Computed values

formula; space group; system; method; V/N [Å³ per atom]
Ga2Al2Se3S; P3m1, No. 156; P = 2 GPa; r2SCAN+D3(BJ); 22.6